Calculated properties

Task: estimate the DFT-r2SCAN result for Zr$_2$BN (space group #63).
Answer: B$_0$ 210 GPa

Task: estimate the DFT (LDA) result for ScGe2 (space group Cmcm).
Answer: B$_0$ 96 GPa